DFT results

With r²SCAN, we obtain for Co-for-Si substitution at the B20 CoSi(001)//O-terminated α-quartz SiO$_2$(0001) coincidence interface (substituting on the most compressed Si site, one antisite atom per 1.54 nm², matched at 8:7 surface cells, rotated by 0°, SiO2 strained by 2.9% and 1.8%) (remark: not checked against measurements; an idealized interface, with no sites tried inside the SiO2; the partner has distorted; the host has moments that may be an artifact; the interface was relaxed in a higher electronic state) an E$_{seg}$ relative to a substitutional site in bulk CoSi (negative if bound) of 0.04 eV.

Calculations on P substituting for Si at the coincidence interface of B20 CoSi(001) with Ti-terminated TiN(111) (substituting on the most compressed Si site, one solute atom per 1.15 nm², matched at 6:15 surface cells, rotated by 0°, TiN strained by 1.5% and -2.4%) with r²SCAN (remark: not checked against measurements; an idealized interface, with no sites tried inside the TiN; the host has moments that may be an artifact; the interface was relaxed in a higher electronic state) yield an E$_{seg}$ relative to a substitutional site in bulk CoSi (negative if bound) of -0.19 eV.

Calculations on Co substituting for Si at the coincidence interface of B20 CoSi(001) with Ru(0001) (substituting for Si 1.5 Å from the interface plane, one antisite atom per 0.96 nm², matched at 5:15 surface cells, rotated by 11.6°, Ru strained by 2.5% and -1.4%) with r²SCAN (remark: not checked against measurements; an idealized interface, with no sites tried inside the Ru; the host has moments that may be an artifact; the interface was relaxed in a higher electronic state) yield an E$_{seg}$ relative to a substitutional site in bulk CoSi (negative if bound) of -0.60 eV.

With RPBE, we obtain for Sb substituting for Si at the coincidence interface of B20 CoSi(001) with Ta-terminated WC-type TaN(0001) (one impurity atom per 1.54 nm², near-coincidence match of 8:21 surface cells, in-plane rotation 0°, misfit accommodated by straining TaN -0.5% and -1.5%) (remark: not checked against measurements; an idealized interface, with no sites tried inside the TaN; the interface was relaxed in a higher electronic state) a lowest segregation energy, referenced to a substitutional site in bulk CoSi (negative values favour segregation) of -1.15 eV.

With r²SCAN, we obtain for Cl substituting for Si at the coincidence interface of B20 CoSi(001) with Ti(0001) (substituting for Si on the interface plane, one solute atom per 1.15 nm², matched at 6:15 surface cells, rotated by 0°, Ti strained by 3.4% and -0.5%) (remark: not checked against measurements; an idealized interface, with no sites tried inside the Ti; the partner has distorted; a lower structure may exist; a lower, rearranged form isn't counted; the host has moments that may be an artifact; the interface was relaxed in a higher electronic state; the solute relaxes over 1 Å off that site) an E$_{seg}$ relative to a substitutional site in bulk CoSi (negative if bound) of -2.59 eV.

With r²SCAN, we obtain for Cl substituting for Si at the coincidence interface of B20 CoSi(001) with bcc Ta(110) (substituting for Si 0.3 Å from the interface plane, one solute atom per 1.15 nm², matched at 6:15 surface cells, rotated by 1°, Ta strained by 2.7% and -3.2%) (remark: not checked against measurements; an idealized interface, with no sites tried inside the Ta; the host has moments that may be an artifact; the interface was relaxed in a higher electronic state) an E$_{seg}$ relative to a substitutional site in bulk CoSi (negative if bound) of -2.27 eV.